RbGeF2Cl (010) surface (space group P21/m, No. 11), 18.0 Å thin film | r2SCAN meta-GGA | E_surf 0.2 J/m²
YMoO3 (100) surface (space group Pnma, No. 62), 11.8 Å thin film | HISS (remark: not the ground state; doubtful: it includes the strain energy of another functional's geometry) | E_surf 1.6 J/m²